DFT results

At the r2SCAN level, Mn$_2$NiPt$_8$ in C2/m shows a ρλ along the worst axis of 22.8 ×10⁻¹⁶ Ω m² and a transport spin polarization of 8 %.
According to r2SCAN, Sr$_3$Al$_4$Sn$_2$ in P-62m has a ρλ along the worst axis of 32.7 ×10⁻¹⁶ Ω m².
According to r2SCAN, Zr2RuIr3Si4 in P-4m2 has a ρλ along the worst axis of 41.8 ×10⁻¹⁶ Ω m².
According to r2SCAN, PrAgPb in P6$_3$mc has a ρλ along the worst axis of 158 ×10⁻¹⁶ Ω m².
According to r2SCAN, Zr2AlN in R-3m has a ρλ along the worst axis of 17.4 ×10⁻¹⁶ Ω m².
According to r2SCAN, V$_{11}$Al in Immm has a ρλ along the worst axis of 18.5 ×10⁻¹⁶ Ω m².
According to r2SCAN, Hf4Zr2In3C3 in C2/c has a ρλ along the worst axis of 72.5 ×10⁻¹⁶ Ω m².
According to r2SCAN, Ni4CuAl2 in P21/m has a ρλ along the worst axis of 10.8 ×10⁻¹⁶ Ω m².
According to r2SCAN, LaRh2SbAs in P4/nmm has a ρλ along the worst axis of 69.1 ×10⁻¹⁶ Ω m².
According to r2SCAN, CeZnGa in P6$_3$/mmc has a ρλ along the worst axis of 125 ×10⁻¹⁶ Ω m².
At the r2SCAN level, La$_2$Ni$_2$Cu in P4/mbm shows a ρλ along the worst axis of 15.6 ×10⁻¹⁶ Ω m².
At the r²SCAN+rVV10 level, Ag$_2$Sn$_3$Se$_8$ in C2/m shows a ρλ along the worst axis of 533 ×10⁻¹⁶ Ω m².
At the r2SCAN level, Sc$_2$ZnAs in Amm2 shows a ρλ along the worst axis of 28.8 ×10⁻¹⁶ Ω m².
According to r2SCAN, LaPt2Sb2 in P4/nmm has a ρλ along the worst axis of 47.8 ×10⁻¹⁶ Ω m².
According to r2SCAN, Y$_2$NiCu$_3$Ga$_4$ in P-4m2 has a ρλ along the worst axis of 18.3 ×10⁻¹⁶ Ω m².
At the r2SCAN level, FeNiPt$_3$ in C2/c shows a ρλ along the worst axis of 14.6 ×10⁻¹⁶ Ω m² and a transport spin polarization of 60 %.
According to r2SCAN, CuAgZn6 in P4/mmm has a ρλ along the worst axis of 10.9 ×10⁻¹⁶ Ω m².
According to r2SCAN, NiCu$_4$ in R-3m has a ρλ along the worst axis of 9.51 ×10⁻¹⁶ Ω m² and a transport spin polarization of 18 %.
At the r2SCAN level, AgCuGeF6 in P-31c shows a ρλ along the worst axis of 598 ×10⁻¹⁶ Ω m².
According to r2SCAN, Sc$_3$RuZn$_2$ in P4/mmm has a ρλ along the worst axis of 10.7 ×10⁻¹⁶ Ω m².
At the r2SCAN level, CaRhIn in P-62m shows a ρλ along the worst axis of 19.3 ×10⁻¹⁶ Ω m².
At the r2SCAN level, Ni$_2$Pt in C2/m shows a ρλ along the worst axis of 7.35 ×10⁻¹⁶ Ω m² and a transport spin polarization of 30 %.
According to r2SCAN, Ti$_6$InGa$_2$ in P4$_2$/mnm has a ρλ along the worst axis of 73.1 ×10⁻¹⁶ Ω m².
At the r2SCAN level, Ni$_2$RuRh in Cm shows a ρλ along the worst axis of 18.9 ×10⁻¹⁶ Ω m².
According to r2SCAN, Ca$_3$Zn$_8$In in R3m has a ρλ along the worst axis of 19.5 ×10⁻¹⁶ Ω m².
According to r2SCAN, Ba$_2$Pd$_6$GaGe in C2/m has a ρλ along the worst axis of 30.7 ×10⁻¹⁶ Ω m².
According to r2SCAN, Ti$_4$CuInN$_2$ in P-6m2 has a ρλ along the worst axis of 30.3 ×10⁻¹⁶ Ω m².
According to r2SCAN, ScTa2Fe9 in R-3m has a ρλ along the worst axis of 28.1 ×10⁻¹⁶ Ω m² and a transport spin polarization of 21 %.
According to r2SCAN, Ag5Te4 in I4/m has a ρλ along the worst axis of 22.9 ×10⁻¹⁶ Ω m².
According to r2SCAN, Zr$_2$PdPtGa$_2$ in P-6m2 has a ρλ along the worst axis of 22.0 ×10⁻¹⁶ Ω m².
At the r2SCAN level, CoS$_2$ in C2/m shows a ρλ along the worst axis of 175 ×10⁻¹⁶ Ω m².
At the r2SCAN level, TaMoNi14 in P4/mmm shows a ρλ along the worst axis of 25.6 ×10⁻¹⁶ Ω m² and a transport spin polarization of 11 %.